Calculated properties

At the MACE-MPA-0 (machine-learned potential) level, Au4In2Sn3BiSb2 (I-42m) shows a formation energy from the elements of -0.12 eV/atom.
According to r²SCAN, GaAl5 (Cmmm) has a formation energy from the elements of 0.03 eV/atom.
According to LDA, SnGa4Sb2S (I-42m) has a formation energy from the elements of -0.21 eV/atom.
According to optB88-vdW, CdP2 (I4_122) (remark: doubtful: it includes the strain energy of another functional's geometry) has a formation energy from the elements of -0.11 eV/atom.
At the r²SCAN level, ZnGeO3 (Amm2) shows a formation energy from the elements of -1.68 eV/atom.
At the GGA-PBEsol level, CsTlSe (C2/m) shows a formation energy from the elements of -0.75 eV/atom.
At the OFR2 level, Tl3TeBr (C2/m) (remark: doubtful: it includes the strain energy of another functional's geometry) shows a formation energy from the elements of -0.53 eV/atom.
According to r²SCAN, TiSc2B6 (P6/mmm) has a formation energy from the elements of -0.97 eV/atom.